First-principles data

ZnTiNb2O8 (space group P2, #3), V_O (q = 0) defect (site 2 of 4), 24-atom simulation cell, with respect to the elemental phases by mBEEF (remark: doubtful: it includes the strain energy of another functional's geometry) -> E_f 5.6 eV
BaSi2 (space group P6/mmm), neutral S interstitial, 36-atom cell, Ba-rich by r²SCAN -> E_f 0.6 eV
CdZn2Se3 (space group I-4m2), neutral Zn vacancy, 30-atom cell, from the pure elements by optB86b-vdW (remark: doubtful: it includes the strain energy of another functional's geometry) -> E_f 3.2 eV
La3Ag2Al7 (space group R-3m), neutral Al vacancy (6-fold site), 48-atom cell, from the pure elements by PBEsol -> E_f 2.2 eV
GaAl3As4 (space group R3m, #160), V_Ga (q = 0) defect (site 2 of 2), 48-atom simulation cell, with respect to the elemental phases by HSE06 (remark: doubtful: it includes the strain energy of another functional's geometry) -> E_f 4.5 eV
Mg2YSi2 (space group P4/mmm), neutral Si-on-Mg antisite (site 2 of 2), 30-atom cell, from the pure elements by PBEsol -> E_f 0.9 eV
HfWMo2Si8 (space group Cmmm, #65), V_Si (q = 0) defect (next to 2 Hf, 1 Mo, 9 Si and 2 W), 24-atom simulation cell, with respect to the elemental phases by SevenNet-0 (machine-learned potential) (remark: doubtful: a label or description may not fit the structure that was computed) -> E_f 1.1 eV
Mg2Ta2Ir3 (space group R-3m, #166), Ta_Mg (q = 0) defect, 28-atom simulation cell, with respect to the elemental phases by PBEsol -> E_f 0.7 eV
Co2Al3Si (space group Fd-3m), neutral C interstitial, 24-atom cell, from the pure elements by PBEsol -> E_f 2.6 eV
La2PbCl2 (space group P-3m1), neutral Cl interstitial, 30-atom cell, from the pure elements by rVV10 -> E_f -2.4 eV
Sr2B2S5 (space group P1, #1), B_S (q = 0) defect (site 3 of 5), 36-atom simulation cell, with respect to the elemental phases by vdW-DF2 (remark: doubtful: it includes the strain energy of another functional's geometry) -> E_f 5.2 eV
Y8CSe3S4 (space group R-3m, #166), C_S (q = 0) defect (site 2 of 2), 32-atom simulation cell, with respect to the elemental phases by HSE06 (remark: doubtful: it includes the strain energy of another functional's geometry) -> E_f 2.6 eV
BaSrZn2 (space group P4/mmm, #123), H_i (q = 0) defect, 32-atom simulation cell, with respect to the elemental phases by PBEsol -> E_f -0.4 eV
CsKCdSn (space group Amm2, #38), Cd_Sn (q = 0) defect (site 2 of 2), 32-atom simulation cell, with respect to the elemental phases by HSE06 (remark: doubtful: it includes the strain energy of another functional's geometry) -> E_f 1.3 eV
CdZn2S3 (space group Imm2, #44), V_Zn (q = 0) defect, 30-atom simulation cell, with respect to the elemental phases by r²SCAN -> E_f 4.7 eV
La8SiBi5 (space group I-4, #82), O_i (q = 0) defect, 28-atom simulation cell, with respect to the elemental phases by SevenNet-0 (machine-learned potential) -> E_f -4.9 eV